{"formula": "orthorhombic ordered Sn₀.₂₅Si₀.₇₅O₂", "sg": "Fmm2", "case": "at 4 GPa", "xc": "PBE", "lattice constant a [Å]": 5.442, "lattice constant b [Å]": 13.02, "lattice constant c [Å]": 13.30, "density [g/cm³]": 2.331, "mean distance to the nearest neighbour [Å]": 1.634, "shortest distance from O to its first shell of neighbours [Å]": 1.595}
{"formula": "MgGeN2", "sg": "P3m1", "case": "on the lattice of MgSiN2", "xc": "PBE", "shear modulus (Hill average) [GPa]": 72.87, "Young's modulus (Hill average) [GPa]": 195.1, "elastic constant C11 [GPa]": 329.2, "elastic constant C12 [GPa]": 156.3, "elastic constant C13 [GPa]": 117.4}
{"formula": "hexagonal indium nitride", "case": "-4.5% biaxial strain parallel to (10-10)", "xc": "r2SCAN", "lattice constant c [Å]": 5.470, "density [g/cm³]": 7.191, "mean distance to the nearest neighbour [Å]": 2.134, "shortest distance from In to its first shell of neighbours [Å]": 2.134, "longest distance from In to its first shell of neighbours [Å]": 2.141, "strain normal to the (10-10) plane [%]": 4.287, "expt.": "unstrained InN (P63mc): a = 3.54, c = 5.7 Å, density 6.88 g/cm³"}
{"formula": "monoclinic Pb₂Hg₂SeTe₃", "sg": "Cm", "case": "uniaxial strain ∥ [010]: +1.2%", "xc": "PBE", "lattice constant a [Å]": 16.05, "lattice constant b [Å]": 4.640, "lattice constant c [Å]": 7.906, "density [g/cm³]": 7.306, "mean distance to the nearest neighbour [Å]": 2.848, "shortest distance from Hg to its first shell of neighbours [Å]": 2.714}
{"formula": "hexagonal NbSSe", "sg": "P-6m2", "xc": "LDA", "volume [Å³ per atom]": 19.2}
{"formula": "triclinic Ca₂PdVO₅", "sg": "P-1", "xc": "PBE+U", "largest spin moment on one atom [μB]": 1.010}
{"formula": "hexagonal gallium nitride (GaN)", "sg": "P-6m2", "xc": "HSE06@PBE", "calculated band gap [eV]": 2.43, "expt.": "GaN (adamantine): band gap 3.4 eV (300 K)"}
{"formula": "Ta3Nb3C2N4", "sg": "Cm", "case": "at 2.5 GPa", "xc": "PBEsol", "lattice constant a [Å]": 12.06, "lattice constant b [Å]": 2.989, "lattice constant c [Å]": 7.499, "density [g/cm³]": 11.87, "mean distance to the nearest neighbour [Å]": 2.181, "shortest distance from Nb to its first shell of neighbours [Å]": 2.165}
{"formula": "rhombohedral lanthanum aluminate", "xc": "PBE", "formation energy [eV per atom]": -3.27, "expt.": "formation enthalpy -3588 kJ/mol for La2Al2O6 (298 K)"}
{"formula": "tetragonal InGa₂P₃", "sg": "I-4m2", "case": "+2.25% biaxial strain parallel to (110), zero out-of-plane strain", "xc": "PBEsol", "calculated band gap [eV]": 0.80}
{"formula": "21R-silicon carbide", "xc": "PBEsol", "hole mass (harmonic mean over directions) [m_e]": 0.621, "expt.": "SiC (4H, P63mc): hole mass 1 m_e (300 K)"}
{"formula": "rhombohedral PbMnI₄", "sg": "R-3m", "case": "fixed PbCdI₄ cell", "xc": "HSE06", "net magnetic moment [μB per atom]": 0.83}
{"formula": "tetragonal ZnCdAl", "sg": "P4mm", "xc": "PBEsol", "density of states within about 0.2 eV of the Fermi level [states/eV per atom]": 0.286}
{"formula": "TiSiO4", "sg": "Cmmm", "case": "+2% biaxial strain in the (001) plane", "xc": "GW (G₀W₀@PBEsol)", "calculated smallest direct gap [eV]": 2.865}
{"formula": "Pb2Si6C7Ge", "sg": "P3m1", "xc": "LDA", "density of states within about 0.4 eV of the Fermi level [states/eV per atom]": 0.124}
{"formula": "trigonal CoPtPd", "sg": "P3m1", "xc": "PBEsol", "net magnetic moment [μB per atom]": 0.85}
{"formula": "orthorhombic ordered Sn₀.₇₅Si₀.₂₅O₂", "sg": "Immm", "xc": "PBE", "mean electron effective mass [electron masses]": 0.21}
{"formula": "orthorhombic CrTi₂HfN₄", "sg": "Pmmm", "case": "+1% biaxial strain parallel to (001)", "xc": "PBEsol", "longest distance from Ti to its first shell of neighbours [Å]": 2.187, "strain normal to the (001) plane [%]": -0.601}
{"formula": "hexagonal Nb₂CAl", "sg": "P6₃/mmc", "case": "fixed Nb₂CSn cell", "xc": "PBEsol", "density of states within about 0.2 eV of the Fermi level [states/eV per atom]": 0.447}
{"formula": "CdSe", "sg": "P3221", "xc": "PBE+D3(BJ)", "calculated smallest direct gap [eV]": 0.661, "expt.": "CdSe (P63mc): band gap 1.8 eV (0 K)"}
{"formula": "fluorite-type silica", "case": "at 8 GPa", "xc": "PBE", "calculated band gap [eV]": 2.03, "expt.": "SiO2 (amorphous, fused silica) at ambient pressure: band gap 8.7 eV"}
{"formula": "monoclinic Al₆Sb₅As", "sg": "Pm", "case": "uniaxial strain ∥ [100]: +3%", "xc": "PBEsol", "lattice constant a [Å]": 7.677, "lattice constant b [Å]": 4.269, "lattice constant c [Å]": 10.47, "density [g/cm³]": 4.092, "mean distance to the nearest neighbour [Å]": 2.613, "shortest distance from Al to its first shell of neighbours [Å]": 2.488}
{"formula": "B2 AgZn", "case": "-0.75% biaxial strain parallel to (001)", "xc": "r2SCAN", "density of states within about 0.2 eV of the Fermi level [states/eV per atom]": 0.235, "mean Fermi velocity [10⁵ m/s]": 15.26, "energy relative to the unstrained cell [meV/atom]": 0.982, "mean in-plane stress, positive in tension [GPa]": -0.881}
{"formula": "trigonal germanium carbide (GeC)", "sg": "P3m1", "case": "-4.5% biaxial strain parallel to (0001), zero out-of-plane strain", "xc": "PBEsol", "mean electron effective mass [electron masses]": 0.65}
{"formula": "rock-salt tantalum carbide", "sg": "Fm-3m", "xc": "LDA", "density of states within about 0.2 eV of the Fermi level [states/eV per atom]": 0.326, "mean Fermi velocity [10⁵ m/s]": 9.321}
{"formula": "tetragonal AuIn₃", "sg": "P4₂/mnm", "xc": "LDA", "density [g/cm³]": 8.947, "mean distance to the nearest neighbour [Å]": 2.699, "lattice constant a [Å]": 7.468, "lattice constant c [Å]": 7.207, "mean distance from the Au site to its 9 nearest neighbours [Å]": 2.983}
{"formula": "monoclinic CaHfNi₄Si₄", "sg": "C2/m", "case": "ε = +2% along [100], all other strain components zero", "xc": "PBEsol", "mean distance to the nearest neighbour [Å]": 2.389, "shortest distance from Ni to its first shell of neighbours [Å]": 2.233, "longest distance from Ni to its first shell of neighbours [Å]": 2.337}
{"formula": "monoclinic TaNb₂CO₂", "sg": "Cm", "xc": "PBE", "volume [Å³ per atom]": 11.4}
{"formula": "trigonal HfSSe", "sg": "P3m1", "case": "+2% biaxial strain parallel to (0001)", "xc": "GW (G₀W₀@PBE)", "calculated band gap [eV]": 1.56}
{"formula": "orthorhombic HgBe₃S₂Se₂", "sg": "Pmm2", "case": "+2% biaxial strain parallel to (010), zero out-of-plane strain", "xc": "HSE06@PBE", "calculated band gap [eV]": 2.27}
{"formula": "hexagonal MoReS₂Se₂", "sg": "P-6m2", "case": "ε = +1% along [1-100], all other strain components zero", "xc": "r²SCAN+D3(BJ)", "density of states within about 0.2 eV of the Fermi level [states/eV per atom]": 0.406}
{"formula": "TiPb2S4Se2", "sg": "P-3m1", "xc": "PBE+D3(BJ)", "density [g/cm³]": 6.161, "mean distance to the nearest neighbour [Å]": 2.652, "lattice constant a [Å]": 3.676, "mean distance from the Pb site to its 6 nearest neighbours [Å]": 2.817}